DFT results

* TiVRu4Ni2 in Cmmm: optB86b-vdW (remark: doubtful: it includes the strain energy of another functional's geometry) alloy formation enthalpy from the P4/mmm parent compounds VRu2Ni and TiRu2Ni -2.657 meV per atom